First-principles data

Pd2Zn13 (C2/m)
functional: DFT-r2SCAN
formation energy from the elements: -0.16 eV per atom

CoIrP (F-43m)
functional: DFT-r2SCAN
formation energy from the elements: -0.47 eV per atom

TlFeBr2F (P4/mmm)
functional: r²SCAN+U
formation energy from the elements: -1.40 eV per atom

CaAg3O4 (Pm-3n)
functional: DFT-r2SCAN
formation energy from the elements: -0.97 eV per atom

silver orthoperiodate (R-3c)
functional: DFT-r2SCAN
formation energy from the elements: -0.27 eV per atom

NbW2 (P-3m1)
functional: DFT-r2SCAN
formation energy from the elements: -0.06 eV per atom

Mn4Ge2CN (P-3m1)
functional: DFT-r2SCAN
formation energy from the elements: -0.19 eV per atom

BaCa2MgCu (P4/mmm)
functional: DFT-r2SCAN
formation energy from the elements: 0.01 eV per atom

LaNi4Si (Cmmm)
functional: DFT-r2SCAN
formation energy from the elements: -0.50 eV per atom

LaSnSe (P4/nmm)
functional: r²SCAN+rVV10
formation energy from the elements: -1.56 eV per atom

NiMn2V3(PO4)6 (R3)
functional: r²SCAN+U
formation energy from the elements: -2.40 eV per atom

La2CoRuO8 (P-1)
functional: r²SCAN+U
formation energy from the elements: -2.13 eV per atom